Calculated properties

| formula | system | theory | remark | lowest unoccupied level of the slab (after the step, with any gaseous product gone, relative to vacuum) [eV] |
|---|---|---|---|---|
| hydroxylated monoclinic ZrO2(001), with 7.5 bridging OH per nm² | reaction O-Zr(NMe2)3* + H2O → O-Zr(NMe2)2(OH)* + HNMe2 (co-reactant's ligand exchange; following O-H* + Zr(NMe2)4 → O-Zr(NMe2)3* + HNMe2; the grafted Zr is bonded to two O and one OH of the surface), 1.07 nm² cell | HSE06-D3(BJ)//r2SCAN+rVV10 | - | -1.72 |
| (101) face of α-cristobalite (SiO2) bearing 4.9 single silanols (≡Si–OH) per square nanometre | reaction Zr-O-H* + Zr(NMe2)4 → Zr-O-Zr(NMe2)3* + HNMe2 (next cycle's ligand exchange; following O-H* + ZrCl4 → O-ZrCl3* + HCl and then O-ZrCl3* + H2O → O-ZrCl2(OH)* + HCl and then O-ZrCl2(OH)* + H2O → O-ZrCl(OH)2* + HCl and then O-ZrCl(OH)2* + H2O → O-Zr(OH)3* + HCl; the grafted Zr is bonded to one O and one OH of the surface), computational cell spanning 1.63 nm^2 | HSE06-D3(BJ)//r2SCAN+rVV10 | - | -1.26 |
| Si(110), with one H on each top Si atom | etch step (*Si)(*SiH)2Si• + CH3F(g) → (*Si)(*SiH)2SiF + CH3(g) (the dangling bond taking F from CH3F), 1.25 nm² cell | r2SCAN+rVV10 | its k-points omit Γ, so the gap may be too wide | -3.37 |
| otherwise hydrogen-covered, 2×1-reconstructed (001) surface of silicon | reaction CH3* + H* → CH4(g) (recombinative desorption) at facing atoms of two dimer rows (Si-CH3 and Ge-H), computational cell spanning 2.36 nm^2 | r2SCAN+rVV10 | its k-points omit Γ, so the gap may be too wide | -4.10 |
| β-Si3N4(0001) slab covered with 6.0 Cl/nm² and 6.0 NH/nm² | etch step (*N)SiCl3 + HCl(g) → *NH + SiCl4(g) (HCl breaking the last Si-N back bond; once the site has reacted with 2 HCl), lateral cell size: 1.50 nm² | HSE06-D3(BJ)//r2SCAN+rVV10 | includes the strain of a crowded layer; one edge is a state of the slab's back | -1.90 |
| Ge(111), with one H on each top Ge atom | etch step (*Ge)GeCl3 + H2O(g) → *GeH + GeCl3(OH)(g) (H2O breaking the last Ge-Ge back bond), 1.25 nm² cell | r2SCAN+rVV10 | its k-points omit Γ, so the gap may be too wide | -3.20 |